Calculated properties

(001) scheelite-type LiScF$_4$ surface, 5.0-Å-thick slab | DFT (LDA) (remark: doubtful: it includes the strain energy of another functional's geometry) | surface energy: 0.73 J/m^2